Calculated properties

Crystal  Symmetry  System  Theory  Remark  Result
hexagonal tantalum nitride  P$\bar{6}$m2  Be dopant on a Ta site, Δμ$_{i}$ ≤ 0 and vacancy E$_{f}$ ≥ 0 as the only bounds on the rich limits, no limits from other compounds  PBEsol on r2SCAN geometries  not checked against measurements  heat of solution of bulk beryllium at the Ta-rich limit 3.47 eV; heat of solution of bulk beryllium at the N-rich limit 0.80 eV
amorphous In-Ga-Zn oxide (In:Ga:Zn = 5:1:3)  -  In atom (bonded to 6 O; 3.97 Å from the defect) at an O vacancy holding two H (charge +2; as one H on metal and a hydroxyl; the missing O was bonded to 2 In and 2 Zn; nearest metals In at 1.9 Å, Zn at 2.1 Å, Zn at 2.2 Å, In at 2.6 Å and Zn at 3.7 Å)  LAK on r2SCAN geometries  such values missed their lab check, which had only other elements; a learned potential made the glass  ¹¹⁵In C_Q 176 MHz
vapor-phase conversion of AlH(CH$_{3}$)$_{2}$ and SiH$_{4}$ into AlH$_{2}$(CH$_{3}$) and SiH$_{3}$CH$_{3}$ by exchange of ligands  -  -  ωB97X-D3(BJ)  -  r_Al–H (new bond in product 1) 1.59 Å; Mayer bond order (MBO) of the newly formed Al–H bond in the first product 0.95; q_Al (Hirshfeld, product 1) 0.52 e; interatomic distance R(Si-C) of the newly created bond in the second product 1.87 Å; Mayer bond order of the new Si-C bond in the second product 1.10; Hirshfeld charge on Si in the second product 0.31 e
Ca-substituted wurtzite ZnS (41.7% cation-site substitution)  -  unstressed single-domain crystal, disorder represented by a single Zn$_{28}$Ca$_{20}$S$_{48}$ quasirandom cell  r2SCAN+rVV10  not checked against measurements; uncertain, as one strain is very soft  piezoelectric coefficient d$_{33}$ 48.4 pm/V; piezoelectric coefficient d$_{31}$ -22.0 pm/V; piezoelectric coefficient d$_{15}$ -6.0 pm/V
c-boron nitride  -  complex of a C dopant on a N site and a missing N atom, q = 0, point group Cs  HSE06 at r2SCAN's lattice  -  interatomic distance d_C–B from the defect C, averaged over 3 adjacent B atoms 1.541 Å
first transition state in the aqueous cleavage of the Si-Si bond of SiH(OH)-Si on an edge of a ten-atom cage cut from silicon and capped with H, as on a (100) face (a cluster model of silicon) by F⁻ with NH4⁺  -  3 further explicit waters, etchant at 1 mol/L, its parts already together, associative path; at this point: Si-F forms  ωB97M-V/SMD//B3LYP-D4  -  WBI(Si–Si_leaving) 0.95; IAO partial charge of the central Si 0.76 e; q$_{IAO}$(leaving Si) 0.02 e; Wiberg bond index of the forming Si–F bond 0.14
beta-gallium oxide  C2/m  complex of an In dopant on a Ga site and an O self-interstitial, ground-state structure at each charge state q  HSE  the pair may not be bound; the supercell may bias an open shell's anisotropy; not checked against measurements  ε(+1/0) − E$_{VBM}$ at ΔV/V = -1.5% (hydrostatic) 1.453 eV; ε(+1/0) − E$_{VBM}$ at ΔV/V = +1.5% (hydrostatic) 1.487 eV; defect level E(+1/0) − E$_{v}$, (001) biaxial strain of -2% 1.399 eV; defect level E(+1/0) − E$_{v}$, (001) biaxial strain of +2% 1.426 eV; CTL (+1/0) referenced to the valence band edge at -1% strain, uniaxial loading along [100] 1.452 eV; CTL (+1/0) referenced to the valence band edge at +1% strain, uniaxial loading along [100] 1.486 eV
cubic germanium  Fd$\bar{3}$m  interstitial germanium atom at a 90° Shockley partial dislocation, Burgers vector 1/6⟨112⟩, line along ⟨110⟩, glide plane (111), core structure: glide set, with the single-period reconstruction, one defect per 16.1 Å of line  r²SCAN  not checked against measurements  charge transition level ε(+2/0) in the bulk, relative to the VBM 0.17 eV
gaseous TeBr  -  name: tellurium monobromide  G0W0@ωB97X-D3(BJ)//ωB97X-D3(BJ)  not checked against measurements  binding energy of occupied level 1, counted from the highest, with levels of like energy grouped 8.4 eV; binding energy of occupied level 2, counted from the highest, with levels of like energy grouped 8.7 eV; binding energy of occupied level 3, counted from the highest, with levels of like energy grouped 9.5 eV; binding energy of occupied level 4, counted from the highest, with levels of like energy grouped 11.3 eV; binding energy of occupied level 5, counted from the highest, with levels of like energy grouped 11.6 eV; binding energy of occupied level 6, counted from the highest, with levels of like energy grouped 12.0 eV
pristine TiN (100) facet  -  surface N atom (bonded to 5 Ti, and to Co of the adsorbate; 0.1 Å below the adsorbate-free surface's top heavy atom) beside intact adsorbed CoCp(CO)2, 0.86 nm⁻² coverage  r2SCAN ΔSCF on r2SCAN+rVV10 geometries  its lab check passed, but had no case like this; partly dissociated, with a bond stretched by over 18%  ΔBE(N 1s) vs. the substrate peak 0.05 eV; N 1s CLS in the initial-state approximation, relative to the substrate peak 0.10 eV; final-state contribution to the N 1s core-level shift relative to the substrate peak -0.05 eV
cubic cadmium sulfide  F$\bar{4}$3m  under [110] uniaxial tensile stress  r²SCAN  -  minimum acoustic wave modulus ρv_min² (15% strain in tension) 2.9 GPa
surface-hydroxylated anatase TiO$_{2}$(001) (4.7 OH_t/nm²)  -  C atom (bonded to H, N and C; one of 2 alike) of intact adsorbed pyridine, 0.78 nm⁻² coverage  r2SCAN ΔSCF on r2SCAN+rVV10 geometries  the real surface's full reconstruction is left out  C 1s BE (vs. E$_{vac}$ of the adsorbate-free surface, one-point calibration to experiment) 291.22 eV